Calculations on tetragonal potassium hexabromostannate with DFT-PBE yield a density ρ of 3.511 g/cm^3, an average distance from each atom to its closest neighbor of 2.842 Å, a lattice parameter along the a axis of 7.555 Å, a lattice constant c of 11.21 Å and a shortest interatomic distance involving Sn of 2.650 Å. In experiments on K2SnBr6 (phase not stated), the density is 3.783 g/cm³. Calculations on cesium zirconium iodide in #225 ((001) in-plane biaxial strain of +0.8%) with DFT-PBEsol yield a density ρ of 4.817 g/cm^3, an average distance from each atom to its closest neighbor of 3.119 Å, a minimum first-shell distance around I of 2.842 Å, a longest I–X distance (X = first-shell neighbor) of 2.850 Å and an out-of-plane strain ε⊥ for the (001) orientation of -0.822 %.